{"formula": "cation–anion codoped Pca2₁ Hf0.5Zr0.5O2 (Y on 6.25% of cation sites, Cl on 3.12% of anion sites)", "case": "zero external stress, random alloy modelled by one Hf15Zr15Y2O62Cl2 SQS", "xc": "hybrid DFT (HSE06)", "remark": "not checked against measurements", "lattice constant a [Å]": 5.305, "lattice constant b [Å]": 5.101, "lattice constant c [Å]": 5.115}
{"formula": "the reaction Ti(CH3CH(CH3)O)4* → Ti(CH3CH(CH3)O)3(CH3C(CH3)O)* + H* on Si/Ti-terminated C54-TiSi2(131) (axes a < b < c)", "xc": "RPBE//rev-vdW-DF2", "activation barrier from the adsorbed reactant [eV]": 1.54, "energy of the transition state relative to the gas-phase reactant [eV]": 0.49}
{"formula": "monoclinic hafnium dioxide", "sg": "P2_1/c", "case": "Nb(Hf)–V(O) pair, charge +2, spin 1/2, on the O site with 3 Hf at a mean 2.08 Å, about C1 symmetry, nucleus: Hf with 7 O at 2.04 to 2.27 Å, 3.42 Å from the atom with the most spin", "xc": "DD-PBE0 on HSE06 geometries", "net spin on the atom (in its Voronoi cell) [electrons]": 0.004}
{"formula": "pristine β-Ga2O3(010)", "case": "F atom (in F3Si; bonded to Si; one of 2 alike) of reacted SiF4 (split into F3Si (on Ga and O) and F (on Ga)), coverage = 0.73/nm2", "xc": "r²SCAN+rVV10", "remark": "the surface is metastable, as it has a lower form; other products may be lower", "bond length F-Si [Å]": 1.56, "height above the adsorbate-free surface's top heavy atom [Å]": 3.1}
{"formula": "polar orthorhombic (Pca21) ZrO2 with La on 6.25% of the cation sites and compensating vacancies on 1.56% of the O sites", "case": "epitaxially strained to the (111) plane of the polar phase at 0% biaxial strain, in its own lowest-energy orientation, single Zr30La2O63 SQS", "xc": "DFT (PBEsol)", "remark": "not checked against measurements", "shortest edge of the pseudocubic cell [Å]": 5.078, "middle edge of the pseudocubic cell [Å]": 5.122, "longest edge of the pseudocubic cell [Å]": 5.281}
{"formula": "Ta4N3", "sg": "I4/mmm", "case": "F migration by the interstitial mechanism, on the way F takes a site of N and pushes that atom out", "xc": "RPBE on rescaled r²SCAN geometries", "remark": "not checked against measurements", "migration barrier for diffusion in three dimensions (without zero-point energy) [eV]": 2.37, "migration barrier for diffusion in three dimensions (with zero-point energy from r2SCAN) [eV]": 2.37}
{"formula": "gas-phase dissociative ionization e⁻ + AlCl2(iPr-amd) → AlCl2 + iPr-amd⁺ (rearranged) + 2 e⁻", "case": "iPr-amd: N,N'-diisopropylacetamidinato", "xc": "r²SCAN-D4//ωB97X-D3(BJ)", "remark": "not checked against measurements", "thermochemical threshold energy at 0 K [eV]": 10.87}
{"formula": "uncovered MgO(100) substrate", "case": "one impact of a neutral 25 eV Ar atom, incident along the normal, aimed at a point 0.1 Å from the middle of the widest gap between the top atoms, on a line that passes 1.40 Å from O at the top and 1.45 Å from Mg at the top, slab at 0 K", "xc": "r²SCAN molecular dynamics", "remark": "not checked against measurements; one trajectory, not a mean", "number of the slab's bonds left broken": 0.00}